Calculated properties

PET-MAD-S 1.6 (machine-learned potential) gives tetragonal AuRb3I2 (I4/mmm, tetragonal) (remark: without LO-TO splitting) a highest Γ-point phonon frequency of 87 cm-1.
rev-vdW-DF2 gives tetragonal ordered LaOBr0.5I0.5 (P4mm, tetragonal) a lattice constant a of 4.132 angstrom, a c lattice constant of 8.325 angstrom, a mass density of 6.035 g/cm^3 and a mean distance to the closest neighbouring atom of 2.716 angstrom.
DFT (PBEsol) predicts that orthorhombic W3TaN4 (Cmm2, orthorhombic) has a min. optical phonon freq. at Γ (imag. as negative) of 84.20 cm-1, a λ_e-ph of 1.163 and a mean free path of electrons at 300 K of 2.734 nm.
DFT (PBEsol) gives trigonal ordered CdSnS0.5Se1.5 (P3m1, trigonal) (remark: doubtful) an orientationally averaged electronic relative permittivity ε_r,∞ of 9.752 and a mean long-wavelength refractive index of 3.123.
r2SCAN+D3(BJ)-ATM gives orthorhombic YNaSeTe (I2_12_12_1, orthorhombic) (under biaxial strain of +1.6% in the (001) plane) an orientationally averaged electronic relative permittivity ε_r,∞ of 5.136 and a mean long-wavelength refractive index of 2.266.
DFT (r2SCAN) gives orthorhombic SrZnO2 (strontium zincate) (Pnma, orthorhombic) (at 8 GPa) (remark: without LO-TO splitting) a highest Γ-point phonon frequency of 672 cm-1.
hybrid DFT (HSE06) gives NaSbSSe (R3m) (on the lattice of NaIrSSe) a calculated E_gap of 1.0 eV.
DFT (r2SCAN) gives tetragonal AlZn2Sc (P4/mmm, tetragonal) (with the lattice vectors of ScZn2Ga) a near-Fermi-level density of states (DOS, window half-width ≈ 0.2 eV) of 0.567 states/eV per atom, a Fermi velocity averaged over the Fermi surface of 5.842 10⁵ m/s, a ħω_p (directional average) of 6.269 eV, an in-plane Drude plasma frequency of 6.220 eV, a free-carrier plasma energy in the c direction of 6.364 eV and a direction-averaged ρλ of 8.966 10⁻¹⁶ Ω m².
vdW-DF3-opt1 predicts that trigonal PdO2 (palladium(IV) oxide) (P-3m1, trigonal) (remark: without LO-TO splitting) has a highest Γ-point phonon frequency of 572 cm-1.
DFT (r2SCAN) predicts that orthorhombic ordered Ba0.25Ca0.75Te (Cmmm, orthorhombic) has a static dielectric constant ε_0 of 13.
DFT (r2SCAN) predicts that tetragonal Al2Ni3CuHf2 (P-4m2, tetragonal) has a near-Fermi-level density of states (DOS, window half-width ≈ 0.2 eV) of 0.584 states/eV per atom.
PET-MAD-S 1.6 (machine-learned potential) predicts that trigonal ordered Sc0.125Ga0.375Al0.5N (P3m1, trigonal) has an average volume per atom of 11 Å3/atom.